Q: What does GGA-PBEsol give for Ti7V (P-6m2, No. 187) (-1% (0001) biaxial strain)?
A: The lattice strain Δd/d_0 of the (0001) planes is 0.989 %.

In the lab, InGaZnO4 (R-3m) shows a density of 6.1 g/cm³ (single crystal, epitaxial film, X-ray reflectivity).
Task: estimate the LDA result for InGaZnO4 (IGZO) (R3m, No. 160).
Answer: a-axis length 3.286 angstrom, c-axis lattice parameter 25.54 angstrom, density 6.549 g/cc and nearest-neighbor distance averaged over all atoms 1.965 angstrom

Q: What does vdW-DF2 give for WMo2S6 (Cm, No. 8) (-1.5% (001) biaxial strain) (remark: doubtful)?
A: The electron effective mass is 0.56 m0.

Q: What does LDA give for MgEu (Pm-3m, No. 221) (remark: doubtful)?
A: The density of states N(E) averaged over approximately E_F ± 0.2 eV is 0.789 states/eV per atom and the degree of spin polarisation around E_F is 7.55 %.

Task: estimate the GGA-PBEsol result for PdMnSbBi (P3m1, No. 156) (+1.5% (0001) biaxial strain).
Answer: a-axis length 4.242 angstrom, c-axis lattice parameter 5.452 angstrom, density 9.616 g/cc, nearest-neighbor distance averaged over all atoms 2.724 angstrom, shortest bond length from Pd to its first coordination sphere 2.650 angstrom and largest Pd–ligand distance in the first coordination shell 2.818 angstrom

Task: estimate the SevenNet-0+D3(BJ) (machine-learned potential) result for SnCaHf2O6 (Amm2, No. 38).
Answer: softest optical mode frequency at q = 0 (negative if unstable) -89.57 cm⁻¹

Q: What does GGA-PBE give for Ni3Pd (P-6m2, No. 187)?
A: The c-axis Drude plasma frequency is 5.662 eV, the direction-averaged ρλ is 5.257 10⁻¹⁶ Ω m², the resistivity–mean free path product in the basal plane is 5.184 10⁻¹⁶ Ω m² and the ρ_0λ along c is 5.410 10⁻¹⁶ Ω m².

Task: estimate the r²SCAN result for zincblende beryllium sulfide (F-43m, No. 216).
Answer: volume 14.5 Å³ per atom

Q: What does LDA give for TlGaCl2Br2 (C2/m, No. 12)?
A: The volume is 25.3 Å³ per atom.

Task: estimate the GGA-PBE result for CuZn2InSe4 (I-42m) (at 1.5 GPa).
Answer: softest optical mode frequency at q = 0 (negative if unstable) 60.17 cm⁻¹

Q: What does PET-MAD-S 1.6 (machine-learned potential) give for GaInPSb (R3m, No. 160)?
A: The softest optical mode frequency at q = 0 (negative if unstable) is 51.52 cm⁻¹.

Task: estimate the GGA-PBE result for LaLuF6 (P2/m, No. 10).
Answer: Hill shear modulus 30.41 GPa and isotropic Young's modulus in the Voigt–Reuss–Hill (VRH) scheme 80.17 GPa

Q: What does SevenNet-0 (machine-learned potential) give for GaPNSb (P3m1, No. 156) (remark: doubtful: it relaxed to a cell whose proportions differ from the given one's by over 8%)?
A: The volume is 19.8 Å³ per atom.

Task: estimate the GGA-PBE result for TaNb5N6 (R32, No. 155) (at p = 6 GPa).
Answer: volumetric change -1.808 %

Task: estimate the r²SCAN result for Al (aluminum) (Im-3m, No. 229).
Answer: density of states N(E) averaged over approximately E_F ± 0.2 eV 0.382 states/eV per atom and E − E(P63/mmc) 96.11 meV per atom

Q: What does GGA-PBE give for ordered Ga0.5Al1.5O3 (R3, No. 146)?
A: The volume is 9.1 Å³ per atom.